{"formula": "polar orthorhombic hafnium(IV) oxide", "sg": "Pca21", "case": "Sc(Hf)–Ti(Hf) complex, charge 0, spin 1/2, about C1 symmetry, nucleus: O with 3 Hf at 2.13 to 2.21 Å and 1 Ti at 2.28 Å, 2.61 Å from the atom with the most spin", "xc": "PBEsol on HSE06 geometries", "remark": "a lower, rearranged state exists; the electron may be partly the host's own", "isotropic ¹⁷O hyperfine coupling a [MHz]": -3.77, "axial ¹⁷O hyperfine coupling b (A∥ = a + 2b) [MHz]": -6.34, "quadrupole coupling eQVzz/h of ¹⁷O [MHz]": -2.35, "net spin on the atom (in its Voronoi cell) [electrons]": 0.038}
{"formula": "zinc monoxide (ZnO)", "case": "Os(Zn), charge +1, spin 3/2, about Cs symmetry, nucleus: O with 4 Zn at 1.97 to 1.98 Å, 3.44 Å from the atom with the most spin", "xc": "PBEsol on HSE06 geometries", "remark": "the ground state is unsure", "isotropic ¹⁷O hyperfine coupling a [MHz]": -12.0, "axial ¹⁷O hyperfine coupling b (A∥ = a + 2b) [MHz]": -1.48, "quadrupole coupling eQVzz/h of ¹⁷O [MHz]": 0.38, "net spin on the atom (in its Voronoi cell) [electrons]": 0.036}
{"formula": "monoclinic zirconium(IV) oxide", "case": "Si(Zr)–Y(Zr) complex, charge 0, spin 1/2, about C1 symmetry, nucleus: O with 3 Zr at 2.12 to 2.27 Å and 1 O at 2.18 Å, with the most spin", "xc": "DD-PBE0 on HSE06 geometries", "remark": "a lower, rearranged state exists", "isotropic ¹⁷O hyperfine coupling a [MHz]": -34.2, "axial ¹⁷O hyperfine coupling b (A∥ = a + 2b) [MHz]": -96.2, "quadrupole coupling eQVzz/h of ¹⁷O [MHz]": -9.80, "net spin on the atom (in its Voronoi cell) [electrons]": 0.609}
{"formula": "HfZrO4", "sg": "Pc", "case": "Ga on Hf's site next to Ga on Hf's site, polar orthorhombic phase, Hf and Zr in alternate (001) planes, charge -1, spin 1/2, about C1 symmetry, nucleus: O with 1 Ga at 1.90 Å and 1 Zr at 2.19 Å, with the most spin", "xc": "r2SCAN on HSE06 geometries", "remark": "this charge is never the stable one; in a test radical the isotropic part was over 25% off the all-electron value", "isotropic ¹⁷O hyperfine coupling a [MHz]": -85.4, "axial ¹⁷O hyperfine coupling b (A∥ = a + 2b) [MHz]": -103}
{"formula": "InGaZnO4", "sg": "P2/m", "case": "Li on Zn's site next to Sn on Ga's site, Ga and Zn ordered in rows, charge +1, spin 1/2, about C1 symmetry, nucleus: O with 2 Ga at 1.91 to 2.12 Å and 2 Zn at 1.97 to 2.01 Å, 2.69 Å from the atom with the most spin", "xc": "PBEsol on HSE06 geometries", "isotropic ¹⁷O hyperfine coupling a [MHz]": -0.77, "axial ¹⁷O hyperfine coupling b (A∥ = a + 2b) [MHz]": -5.51, "quadrupole coupling eQVzz/h of ¹⁷O [MHz]": -1.87, "net spin on the atom (in its Voronoi cell) [electrons]": 0.031}
{"formula": "tetragonal strontium titanium trioxide", "sg": "I4/mcm", "case": "vanadium at the Ti position, charge 0, spin 1/2, about C1 symmetry, nucleus: O with 1 V at 1.75 Å, 1 Ti at 2.19 Å and 2 Sr at 2.70 to 2.73 Å, 1.75 Å from the atom with the most spin", "xc": "r2SCAN on HSE06 geometries", "remark": "some of the distortion may be the host's own; in a test radical the isotropic part was over 25% off the all-electron value", "isotropic ¹⁷O hyperfine coupling a [MHz]": 8.51, "axial ¹⁷O hyperfine coupling b (A∥ = a + 2b) [MHz]": -1.77}
{"formula": "corundum (aluminum(III) oxide)", "case": "C(Al)–Zn(Al) complex, charge -1, spin 1/2, about C1 symmetry, nucleus: O with 1 C at 1.39 Å and 3 Al at 1.95 to 2.22 Å, 1.39 Å from the atom with the most spin", "xc": "DD-PBE0 on HSE06 geometries", "isotropic ¹⁷O hyperfine coupling a [MHz]": -16.4, "axial ¹⁷O hyperfine coupling b (A∥ = a + 2b) [MHz]": -14.4, "quadrupole coupling eQVzz/h of ¹⁷O [MHz]": -9.34, "net spin on the atom (in its Voronoi cell) [electrons]": 0.069}
{"formula": "zircon-type ZrSiO4", "case": "P(Si), charge 0, spin 1/2, about Cs symmetry, nucleus: O with 1 P at 1.55 Å and 2 Zr at 2.24 to 2.35 Å, 4.35 Å from the atom with the most spin, mean of 2 alike", "xc": "PBEsol on HSE06 geometries", "remark": "this charge is never the stable one; not a gapped ground state in this method", "isotropic ¹⁷O hyperfine coupling a [MHz]": -5.28, "axial ¹⁷O hyperfine coupling b (A∥ = a + 2b) [MHz]": -0.14, "quadrupole coupling eQVzz/h of ¹⁷O [MHz]": -5.15, "net spin on the atom (in its Voronoi cell) [electrons]": 0.003}
{"formula": "low quartz (silicon(IV) oxide)", "case": "Al(Si)–Na(i) complex, charge -1, spin 1/2, about C1 symmetry, nucleus: O with 2 Si at 1.59 to 1.73 Å and 1 Na at 2.43 Å, 1.73 Å from the atom with the most spin", "xc": "r2SCAN on HSE06 geometries", "remark": "this charge is never the stable one; in a test radical the isotropic part was over 25% off the all-electron value", "isotropic ¹⁷O hyperfine coupling a [MHz]": -28.2, "axial ¹⁷O hyperfine coupling b (A∥ = a + 2b) [MHz]": -2.52}
{"formula": "magnesium monoxide (MgO)", "case": "B(Mg)–V(O) complex, charge 0, spin 1/2, about Cs symmetry, nucleus: O with 6 Mg at 2.05 to 2.12 Å, 4.18 Å from the atom with the most spin, mean of 2 alike", "xc": "r2SCAN on HSE06 geometries", "remark": "in a test radical the isotropic part was over 25% off the all-electron value", "isotropic ¹⁷O hyperfine coupling a [MHz]": -24.1, "axial ¹⁷O hyperfine coupling b (A∥ = a + 2b) [MHz]": -2.38}
{"formula": "hafnon (hafnium(IV) silicate)", "case": "Mn(Hf), charge +2, spin 5/2, about Cs symmetry, nucleus: O with 1 Si at 1.72 Å and 1 Mn at 2.07 Å, 2.07 Å from the atom with the most spin", "xc": "DFT-HSE06", "isotropic ¹⁷O hyperfine coupling a [MHz]": -28.7, "axial ¹⁷O hyperfine coupling b (A∥ = a + 2b) [MHz]": 10.0, "net spin on the atom (in its Voronoi cell) [electrons]": 0.610, "net s spin on the atom (in its PAW sphere) [electrons]": 0.021, "net p spin on the atom (in its PAW sphere) [electrons]": 0.519}
{"formula": "bixbyite diindium trioxide", "sg": "Ia-3", "case": "Ga(In)–Mg(In) complex, charge 0, spin 1/2, on the In site with 6 O at a mean 2.18 Å and the In site with 6 O at a mean 2.19 Å, about C1 symmetry, nucleus: O with 1 Mg at 2.09 Å and 3 In at 2.18 to 2.29 Å, 2.58 Å from the atom with the most spin", "xc": "r2SCAN on HSE06 geometries", "remark": "a lower, rearranged state exists; in a test radical the isotropic part was over 25% off the all-electron value", "isotropic ¹⁷O hyperfine coupling a [MHz]": -35.4, "axial ¹⁷O hyperfine coupling b (A∥ = a + 2b) [MHz]": -30.8}
{"formula": "cubic yttrium sesquioxide", "sg": "Ia-3", "case": "Ge(Y)–V(Y) complex, charge -1, spin 1/2, on the Y site with 6 O at a mean 2.28 Å and the Y site with 6 O at a mean 2.28 Å, about C1 symmetry, nucleus: O with 2 Y at 2.21 to 2.22 Å, with the most spin", "xc": "PBEsol on HSE06 geometries", "remark": "this charge is never the stable one", "isotropic ¹⁷O hyperfine coupling a [MHz]": -22.0, "axial ¹⁷O hyperfine coupling b (A∥ = a + 2b) [MHz]": -105, "quadrupole coupling eQVzz/h of ¹⁷O [MHz]": -12.9, "net spin on the atom (in its Voronoi cell) [electrons]": 0.736}
{"formula": "hexagonal lanthanum sesquioxide", "sg": "P-3m1", "case": "Hf(La)–V(O) complex, charge 0, spin 1/2, on the O site with 4 La at a mean 2.39 Å, about Cs symmetry, nucleus: O with 1 Hf at 2.04 Å and 3 La at 2.38 to 2.47 Å, 2.45 Å from the atom with the most spin, mean of 2 alike", "xc": "PBEsol on HSE06 geometries", "remark": "this charge is never the stable one", "isotropic ¹⁷O hyperfine coupling a [MHz]": 0.10, "axial ¹⁷O hyperfine coupling b (A∥ = a + 2b) [MHz]": -3.08, "net spin on the atom (in its Voronoi cell) [electrons]": 0.044}
{"formula": "tetragonal rutile tin(IV) oxide", "case": "Ca(Sn), charge -1, spin 1/2, about Cs symmetry, nucleus: O with 2 Sn at 2.12 to 2.14 Å and 1 Ca at 2.37 Å, with the most spin", "xc": "DFT-HSE06", "isotropic ¹⁷O hyperfine coupling a [MHz]": -49.0, "axial ¹⁷O hyperfine coupling b (A∥ = a + 2b) [MHz]": -131, "quadrupole coupling eQVzz/h of ¹⁷O [MHz]": -14.3, "field-gradient asymmetry η": 0.55, "net spin on the atom (in its Voronoi cell) [electrons]": 0.899, "net s spin on the atom (in its PAW sphere) [electrons]": 0.013}
{"formula": "monoclinic gallium sesquioxide", "case": "Fe(Ga)–S(O) complex, charge 0, spin 5/2, on the O site with 3 Ga at a mean 1.91 Å and the Ga site with 6 O at a mean 2.00 Å, about C1 symmetry, nucleus: O with 2 Ga at 1.84 Å and 1 Fe at 1.94 Å, 1.94 Å from the atom with the most spin", "xc": "r2SCAN on HSE06 geometries", "remark": "in a test radical the isotropic part was over 25% off the all-electron value", "isotropic ¹⁷O hyperfine coupling a [MHz]": -18.7, "axial ¹⁷O hyperfine coupling b (A∥ = a + 2b) [MHz]": -1.57}
{"formula": "hexagonal germanium(IV) oxide", "case": "F(O)–V(Ge) complex, charge 0, spin 1/2, about C1 symmetry, nucleus: O with 1 O at 1.45 Å and 1 Ge at 1.81 Å, part of the defect, 2.86 Å from the atom with the most spin", "xc": "DFT-HSE06", "isotropic ¹⁷O hyperfine coupling a [MHz]": -6.68, "axial ¹⁷O hyperfine coupling b (A∥ = a + 2b) [MHz]": -2.69, "quadrupole coupling eQVzz/h of ¹⁷O [MHz]": -18.3, "field-gradient asymmetry η": 0.62, "net spin on the atom (in its Voronoi cell) [electrons]": 0.014, "net s spin on the atom (in its PAW sphere) [electrons]": 0.001}